Computed values

crystal, symmetry, method, calculated bandgap energy [eV]
Mo3Rh2Cu3, #115, hybrid DFT (HSE06), 0.0